Calculated properties

YLa2Mg [I-4m2] was studied in DFT-HSE06 (remark: doubtful: the average over energy may be far from the value at the Fermi level itself, and can even change the other way), where its density of states within about 0.2 eV of the Fermi energy equals 1.178 states/eV per atom. Zr3Sc [P4/mmm] (at the lattice parameters of YZr3) was studied in vdW-DF-cx, where its density of states within about 0.2 eV of the Fermi energy equals 1.597 states/eV per atom and its average electron speed at the Fermi level equals 2.351 10⁵ m/s.